DFT results

## Ag4ZrTe3S (space group Cm)
DFT-PBEsol results
mean electron mass: 0.41 m_e

## barium iron tantalate (Ba2FeTaO6) (space group Fm-3m)
PBE0 results
remark: not the ground state
theoretical band gap: 3.58 eV

## Rb2LiBi (space group Cmcm)
DFT-HSE06 results
energy of formation: -0.48 eV/atom

## CsPb2F5 (space group I4/mmm)
WC results
remark: without LO-TO splitting
top optical phonon: 324 cm-1